Calculated properties

When Cs1 Fe1 O2 (Cc) is calculated with r2SCAN+U, the energy of formation is -1.8 eV per atom.
When B3CN3 (R3m) is calculated with r²SCAN, the energy of formation is -1.1 eV per atom.
We ran r²SCAN on Co1 Fe1 Pt1 (I4mm) and found that its energy of formation is -0.2 eV per atom.
We ran r²SCAN on potassium perchromate (I$\bar{4}$2m) and found that its energy of formation is -1.3 eV per atom.
We ran r²SCAN on Hf6 In1 Pb1 (P4/mmm) and found that its energy of formation is -0.1 eV per atom.
We ran r²SCAN on Ga1 Rh2 V1 (Fm$\bar{3}$m) and found that its energy of formation is -0.6 eV per atom.
We ran BEEF-vdW on Ca1 Cd2 P2 (P$\bar{3}$m1) and found that its energy of formation is -0.6 eV per atom.
When Ba3NF3 (Pm-3m) is calculated with HSE, the energy of formation is -2.6 eV per atom.